{"compound": "Sr2PdAu3Sn4", "space_group": "P-4m2", "method": "DFT-r2SCAN", "bandwidth of hyperbolic dispersion [eV]": 0.00, "mean imaginary part of the interband dielectric function from 800 to 2500 nm": 28}
{"compound": "Sr4Ir2Ga3", "space_group": "C2/m", "method": "DFT-r2SCAN", "bandwidth of hyperbolic dispersion [eV]": 0.00, "mean imaginary part of the interband dielectric function from 800 to 2500 nm": 29}
{"compound": "Ca2Pd3PtAs4", "space_group": "P-4m2", "method": "DFT-r2SCAN", "bandwidth of hyperbolic dispersion [eV]": 0.00, "mean imaginary part of the interband dielectric function from 800 to 2500 nm": 41}
{"compound": "HfRhAl2", "space_group": "Cmcm", "method": "DFT-r2SCAN", "bandwidth of hyperbolic dispersion [eV]": 0.00, "mean imaginary part of the interband dielectric function from 800 to 2500 nm": 31}